First-principles data

Task: estimate the hybrid DFT (HSE06) result for the (10-11) rhombohedral Pd3S2 surface (R32, No. 155) (8.7 Å film) (remark: doubtful: it includes the strain energy of another functional's geometry).
Answer: surface formation energy 0.48 J m-2

Task: estimate the GAM result for the (010) orthorhombic Nb3Mo2Ru surface (Cmmm, No. 65) (20.2 Å film) (remark: doubtful: it includes the strain energy of another functional's geometry).
Answer: surface formation energy 2.95 J m-2

Q: What does DFT (r2SCAN) give for the (100) monoclinic Pd3Zn2O8 surface (C2/m, No. 12) (9.4 Å film)?
A: The surface formation energy is 0.42 J m-2.

Q: What does hybrid DFT (HSE06) give for the (11-20) hexagonal HfZrAsP surface (P-6m2, No. 187) (5.5 Å film) (remark: doubtful: it includes the strain energy of another functional's geometry)?
A: The surface formation energy is 1.74 J m-2.

Task: estimate the DFT-PBEsol result for the (101) surface of MoPt3Cu2 (P4/mmm) (8.0 Å film).
Answer: surface formation energy 2.41 J m-2

Q: What does SevenNet-0 (machine-learned potential) give for the (010) orthorhombic Ga3NPAs surface (Imm2, No. 44) (5.5 Å film)?
A: The surface formation energy is 0.52 J m-2.

Q: What does DFT (r2SCAN) give for the (110) surface of RhBi4 (P4/nbm) (13.3 Å film)?
A: The surface formation energy is 0.44 J m-2.

Task: estimate the hybrid DFT (HSE06) result for the (110) monoclinic Ni3In4 surface (C2/m, No. 12) (3.9 Å film) (remark: doubtful: it includes the strain energy of another functional's geometry).
Answer: surface formation energy 1.11 J m-2